First-principles data

r2SCANh run on B16As8P7N (space group #82) finished: formation energy = -0.26 eV atom⁻¹
r²SCAN run on Ti4CrBi2 (space group #140) finished: formation energy = -0.23 eV atom⁻¹